Simulation summary

PET-OMAD-S (machine-learned potential) run on ordered PtS0.5Te0.5(010) [P2_1/m], 5.7 Å film finished: E_surf = 0.90 J/m2
DFT-PBE run on ordered BiSbSe0.5TeS1.5, atomically thin sheet finished: highest Γ-point phonon frequency of the simulation cell = 244.2 cm^-1
SevenNet-0 (machine-learned potential) run on CsRbScInF6 [F-43m] finished: V/N = 20.7 Å³ per atom
PBE+D3(BJ) run on ZnSiS3 [R3m], atomically thin sheet, 3 layers finished: near-Fermi-level density of states (DOS, window half-width ≈ 0.2 eV) = 0.240 states/eV per atom